Computed values

SnTiS₃Se, point defect V_S× (site 4 of 6) in a sheet, 36-atom supercell, elemental reference states
functional: DFT (r2SCAN)
defect formation energy: 1.59 eV

Mn₃Si [Pmmn, No. 59], point defect V_Mn× (site 1 of 2), 32-site supercell, μ_Mn at the Mn-rich limit
functional: DFT (r2SCAN)
remark: doubtful: the cell may not be fully relaxed
defect formation energy: 0.21 eV

Ti3MoNi2 [P4/mmm], neutral Ti vacancy (next to 4 Mo, 4 Ni and 6 Ti), 24-atom cell, from the pure elements
functional: DFT (r2SCAN)
defect formation energy: 2.98 eV

pyrite-type PdN₂, point defect Nᵢ×, 48-site supercell, μ_Pd at the Pd-rich limit
functional: DFT (r2SCAN)
defect formation energy: 2.81 eV